Simulation summary

SnIrMg₂ (space group P6₃/mmc), magnesium diffusion via vacancies, path: the easiest that leads in all three directions / r²SCAN on a learned potential's paths / 3D migration barrier 0.48 eV